| Formula | Symmetry | Case | Method | Remark | Result |
|---|---|---|---|---|---|
| WBaO3F2 | P21 | gap: HSE06, wavelength: 355, thickness: 500 | r²SCAN | - | calculated Kane energy E_P of the lowest direct interband transition 0.29 eV |
| ScBa6LiTe4S6 | P-3 | temperature: 600, bands: hse06, carriers: electrons, doping: 19 | strained cells' stresses (r2SCAN+rVV10) | - | P-wave modulus M as provided to AMSET 52 GPa |
| rhombohedral GeTe | - | temperature: 600, bands: hse06, carriers: electrons, doping: 19 | perturbation theory (r2SCAN) | - | ε_∞ used in AMSET 36.9 |
| Be2CaN2 | I4/mcm | - | r²SCAN | - | magnetization M 0.00 μ_B/atom |
| Tl2SiTe4 | Pnma | temperature: 300 | Boltzmann equation in r2SCAN+rVV10 | - | mean relative phonon linewidth at 300 K (BTE, r2SCAN) 10.86 % |
| Na2LuIn3Te6 | P-3m1 | spin-orbit: if heavy | the Boltzmann equation for a metal (on r2SCAN's electron-phonon coupling, with PBEsol's spin-orbit correction) | - | intrinsic (phonon-limited) resistivity ρ_e-ph at T = 300 K (r²SCAN plus SOC correction, if any) 71.29 μΩ·cm; phonon-limited electrical resistivity at 300 K in the lowest-resistivity direction 47.91 μΩ·cm; ρ_max/ρ_min over crystal directions 61.48; electronic mean free path ℓ at T = 300 K from r²SCAN, with any spin–orbit coupling correction included 8.9 nm; electron Drude lifetime τ_D at T = 300 K from r2SCAN, with spin–orbit correction if any 9.5 fs; electrical resistivity of a square nanowire 8 nm wide at 300 K (r2SCAN, with any SOC correction) 72.0 μΩ·cm |
| TiPb2PoO6 | C2/m | - | HSE | without LO-TO splitting | highest-frequency Γ mode without LO–TO splitting 730 cm-1 |
| Tl2Mg2O5 | P63/mmc | (10-12) surface | r²SCAN | - | valence band maximum below the vacuum level 6.00 eV |